Task: estimate the transition-state theory on optB88-vdW//r²SCAN+rVV10 (no better than guessing on published processes) result for the initial uptake of bis(ethylcyclopentadienyl)ruthenium after the inhibitor acetylacetone (enol) (100 Pa; a layer with a one-molecule gap in each cell wherever it stays) on bare Mo(110) versus methylated amorphous SiO2 (SiOCH model) with 2.8 Si-CH3 per nm² and 1.4 OH per nm² (precursor at 10 Pa) (remark: r2SCAN+rVV10 missed its lab check on sticking probabilities; first steps on ideal surfaces, not a film's selectivity; one patch of a glass that a learned potential made; the slab may have a lower form; this approach missed its lab check on selectivity; uptake on Mo(110) may be too high; uptake on SiOCH may be too high).
Answer: log10 of the uptake rate ratio of Mo(110) to SiOCH at 250 °C 4.1 and log10 of the uptake rate ratio of Mo(110) to SiOCH at 350 °C 2.6